Calculated properties

Sn3TiO8 [R-3, No. 148] | MACE-MPA-0 (machine-learned potential) | volume: 11 Å³ per atom
ordered ZnSe0.75S0.25 [Cm, No. 8] | LDA | volume: 21 Å³ per atom
Te3Se [Im-3m, No. 229] | r²SCAN | volume: 30 Å³ per atom
InGaAl2O6 [R3] | SevenNet-l3i5+D3(BJ) (machine-learned potential) | volume: 10 Å³ per atom